First-principles data

When the reaction SiH2(g) + CH3* → CH2(SiH3)* (insertion in a surface bond) at a surface Si atom on 4H-SiC (0001) surface with the remaining sites H-covered (H adsorbed on a neighbouring Si atom, 0.98 nm² slab cell) is calculated with transition-state theory on ωB97M-V//r²SCAN+rVV10 (remark: not checked against measurements; a structure isn't fully relaxed), the common logarithm of the barrier-crossing frequency per free site, in s⁻¹, from the gas at 1 Torr and 1100 °C is -0.5, the common logarithm of the barrier-crossing frequency per free site, in s⁻¹, from the gas at 1 Torr and 1350 °C is 0.0 and the common logarithm of the barrier-crossing frequency per free site, in s⁻¹, from the gas at 1 Torr and 1600 °C is 0.5.

When the reaction CNH2* → NH2* + C* on Al-terminated γ-TiAl(110) is calculated with optB88-vdW//rev-vdW-DF2 (remark: not checked against measurements), the reaction energy relative to isolated adsorbed species, without coadsorbate interactions is -0.81 eV.

When hexagonal wurtzite Al0.67Sc0.33N with a cation-site Mg fraction of 4.17% and an anion-site O fraction of 4.17% (stress-free, Al30Sc16Mg2N46O2 SQS supercell, one configuration) is calculated with r²SCAN+rVV10, the low-frequency dielectric constant for E ⊥ c, clamped cell is 9.31 and the static relative permittivity εr along c at constant strain is 13.75.

We ran r²SCAN on a Ga atom (neighbours O at 1.82, 1.82 and 1.87 Å; nearest metal Ga at 2.77 Å; 1.57 Å from the defect) with the most spin in its sphere at an O vacancy (charge +1; the missing O was bonded to 2 Ga and 1 Zn; nearest metals Ga at 1.6 Å, Ga at 1.8 Å, Zn at 2.0 Å, Zn at 3.1 Å and Ga at 3.7 Å) in low-density a-InGaZnO4 (ρ = 5.24 g/cm³) (remark: a learned potential made the glass; this form is never the stable one in HSE06) and found that its s-like net spin within the atom's PAW radius is 0.046 electrons, its p-projected spin density integrated over the atomic PAW sphere is 0.087 electrons and its l = 2 spin population in the atom's PAW augmentation sphere is 0.018 electrons.